thermal atomic layer deposition of Rh on Rh(111) using RhH(PF3)4, O2 and H2, pulsed in that order, doses: 10 Pa for 2 s then 100 Pa for 10 s then 100 Pa for 10 s, with 5 s purges / a mean-field microkinetic model on r2SCAN+rVV10//rev-vdW-DF2 (worse than guessing on published processes) (remark: this model missed its lab check; the slab's lower magnetic state isn't used; no growth of Rh; that may be false, as this functional puts deposition too far uphill; the precursor alone deposits more if its residues can form a compound; a gap in growth may be false, as a full layer can jam in the model) / net GPC (Rh, 400 °C) 0.15 atoms/nm²
RhSi grown by thermal ALD on the Si-terminated (011) surface of MnP-type RhSi (lattice parameters b < a < c) with sequential pulses of Rh(acac)3 and then SiH3Cl, doses: 10 Pa for 2 s then 100 Pa for 10 s, with 5 s purges, acac: acetylacetonate / a mean-field microkinetic model on r2SCAN+rVV10//rev-vdW-DF2 (worse than guessing on published processes) (remark: this model missed its lab check; growth from the precursor alone may be false; the model has no sink for the precursor's carbon, so any that stays limits growth; some by-products' volatility is assumed; no growth of RhSi, with solid SiC favoured; that may be false, as this functional puts deposition too far uphill) / net GPC (Rh, 100 °C) 0.00 atoms/nm² / net GPC (Si, 100 °C) 0.00 atoms/nm²